First-principles data

## Zr₄PtPd₃Si₄ (space group Pm, #6), vanadium replacing Zr (site 2 of 4), sublattice concentration 1/8
DFT-PBE results
lattice constant a: 6.601 Å
lattice constant b: 3.902 Å
lattice constant c: 7.593 Å
mean distance from the doped site to its 15 nearest neighbours: 3.023 Å
change in volume per atom: -1.711 %